r2SCAN run on ScMo₂C₂H (P3̄m1, #164) finished: density = 7.04 g/cm³, energy above competing phases = -14 meV/atom, cohesive energy = 5.90 eV/atom, states at Fermi level = 0.41 per eV per atom